Relaxed structures from a DFT study of Al(C2H5)3 adsorbed on Al-terminated θ-CuAl2(001) precovered with 2.2 hfac per nm²

They can include metastable forms and reference structures, such as a clean host or a free molecule. Learned potentials proposed many of the starting structures, and made any amorphous part.

A slab (Al81C26Cu30F24H19O8), relaxed in rev-vdW-DF2 with the first 60 atoms held:
188
Lattice="13.5152 0 0 0 13.5152 0 0 0 32.5" pbc="T T F"
Al 2.275 0.068 6
Al 5.474 0.428 6
Al 13.447 2.275 6
Al 3.131 2.635 6
Al 7.681 2.771 6
Al 10.88 3.131 6
Al 5.338 4.978 6
Al 8.537 5.338 6
Al 13.087 5.474 6
Al 2.771 5.834 6
Al 10.744 7.681 6
Al 0.428 8.041 6
Al 4.978 8.177 6
Al 8.177 8.537 6
Al 2.635 10.384 6
Al 5.834 10.744 6
Al 10.384 10.88 6
Al 0.068 11.24 6
Al 8.041 13.087 6
Al 11.24 13.447 6
Cu 0 0 7.218
Cu 9.461 1.352 7.218
Cu 5.406 2.703 7.218
Cu 1.352 4.055 7.218
Cu 10.812 5.406 7.218
Cu 6.758 6.758 7.218
Cu 2.703 8.109 7.218
Cu 12.164 9.461 7.218
Cu 8.109 10.812 7.218
Cu 4.055 12.164 7.218
Al 3.987 0.924 8.435
Al 7.186 1.284 8.435
Al 11.736 1.42 8.435
Al 1.42 1.779 8.435
Al 9.393 3.627 8.435
Al 12.592 3.987 8.435
Al 3.627 4.122 8.435
Al 6.826 4.482 8.435
Al 1.284 6.33 8.435
Al 4.482 6.69 8.435
Al 9.033 6.826 8.435
Al 12.232 7.186 8.435
Al 6.69 9.033 8.435
Al 9.888 9.393 8.435
Al 0.924 9.529 8.435
Al 4.122 9.888 8.435
Al 12.096 11.736 8.435
Al 1.779 12.096 8.435
Al 6.33 12.232 8.435
Al 9.529 12.592 8.435
Cu 0 0 9.653
Cu 9.461 1.352 9.653
Cu 5.406 2.703 9.653
Cu 1.352 4.055 9.653
Cu 10.812 5.406 9.653
Cu 6.758 6.758 9.653
Cu 2.703 8.109 9.653
Cu 12.164 9.461 9.653
Cu 8.109 10.812 9.653
Cu 4.055 12.164 9.653
Al 2.833 5.83 10.735
Al 8.243 8.525 10.721
Al 2.31 0.106 10.786
Al 5.501 0.432 10.768
Al 13.472 2.303 10.816
Al 10.931 3.142 10.779
Al 8.533 5.328 10.824
Al 0.422 7.978 10.84
Al 0.136 11.233 10.755
Al 8.034 13.099 10.843
Al 11.203 13.432 10.84
Al 3.165 2.652 10.851
Al 7.692 2.791 10.862
Al 5.365 4.993 10.853
Al 13.105 5.444 10.947
Al 10.809 7.68 10.86
Al 4.983 8.169 10.899
Al 2.712 10.382 10.868
Al 5.842 10.717 10.872
Al 10.362 10.871 10.911
Cu 13.483 0.045 12.118
Cu 9.486 1.411 12.132
Cu 5.447 2.738 12.069
Cu 1.425 4.06 12.13
Cu 6.774 6.747 12.143
Cu 2.725 8.168 12.135
Cu 8.11 10.822 12.106
Cu 10.883 5.452 12.178
Cu 12.154 9.48 12.159
Cu 4.114 12.146 12.164
Al 11.835 1.677 13.011
Al 9.39 3.753 13.041
Al 9.097 7.081 12.963
Al 0.943 9.704 13
Al 12.033 11.819 13.018
Al 1.592 1.734 13.071
Al 3.718 4.262 13.143
Al 1.524 6.314 13.124
Al 6.821 9.036 13.104
Al 1.762 12.215 13.076
Al 6.383 12.462 13.14
Al 4.15 0.921 13.155
Al 7.22 1.506 13.303
Al 4.494 6.852 13.347
Al 9.175 12.793 13.296
Al 12.759 4.088 13.433
Al 6.458 4.635 13.397
Al 12.09 7.361 13.427
Al 9.926 9.56 13.466
Al 3.858 10.082 13.462
O 7.953 3.97 14.287
O 0.085 6.587 14.299
O 5.366 9.299 14.284
O 10.599 12.135 14.264
O 7.834 12.581 14.628
O 5.161 4.271 14.746
C 7.719 2.682 15.003
O 11.143 7.543 14.964
C 4.994 8.05 15.019
O 2.878 10.175 14.979
C 13.21 5.364 15.055
C 10.303 10.917 15.085
F 10.093 2.921 15.205
F 2.064 5.179 15.334
F 7.372 8.04 15.251
F 12.683 10.945 15.285
C 8.012 11.78 15.725
C 5.417 3.384 15.754
C 8.956 2.446 15.861
C 6.548 2.675 15.891
C 12.03 5.544 15.927
C 11.15 6.556 15.878
C 6.183 7.731 15.913
C 3.827 8.193 15.918
C 2.927 9.19 15.891
C 9.098 11.023 15.941
C 0.845 5.028 15.987
C 11.506 10.872 16.013
F 9.176 1.142 16.119
F 3.192 2.687 16.109
F 5.67 11.692 16.062
F 8.88 5.98 16.151
F 6.223 6.431 16.253
F 0.626 8.781 16.262
F 0.753 3.755 16.418
H 6.608 1.989 16.736
C 4.288 3.22 16.735
H 11.901 4.78 16.696
H 3.736 7.424 16.688
C 6.87 11.892 16.699
C 9.955 6.542 16.797
F 11.558 9.766 16.772
H 9.116 10.415 16.849
C 1.777 9.225 16.867
F 11.554 11.937 16.855
F 8.947 3.089 17.046
F 0.941 5.821 17.074
F 6.236 8.445 17.056
F 9.572 7.786 17.168
F 6.8 13.147 17.229
F 3.901 4.407 17.263
F 1.526 10.484 17.295
F 6.954 11.025 17.714
F 4.599 2.397 17.753
F 10.156 5.816 17.913
F 1.98 8.447 17.947
H 12.376 7.828 18.651
H 9.217 9.543 19.116
H 9.516 11.288 19.131
H 0.12 11.599 19.195
H 11.633 13.206 19.184
C 12.379 8.185 19.699
Al 11.689 10.039 19.721
C 9.732 10.347 19.671
H 13.441 8.164 20
C 12.879 11.592 20.002
C 12.198 12.967 20.098
H 12.92 0.269 20.255
H 10.494 7.221 20.303
H 11.909 6.17 20.476
C 11.562 7.212 20.571
H 13.468 11.398 20.919
H 11.48 13.008 20.932
C 9.133 10.442 21.091
H 8.05 10.646 21.076
H 11.627 7.473 21.64
H 9.273 9.507 21.655
H 9.6 11.248 21.679
